Calculated properties

At the DFT (PBEsol) level, tetragonal Au2 Hf3 Nb2 Ta1 (I4mm, no. 107) shows a volume of 19 Å³/atom.
At the DFT (r2SCAN) level, hexagonal C1 In1 Ta1 W1 (P-6m2, no. 187) shows a volume of 15 Å³/atom.
According to GFN1-xTB (tight binding), tetragonal Ga1 In3 N4 (I-42m, no. 121) ((001) plane strained biaxially by +2%) has a volume of 16 Å³/atom.
According to HISS, triclinic Al1 Cr8 In1 (P-1, no. 2) (remark: not the ground state; doubtful) has a volume of 12 Å³/atom.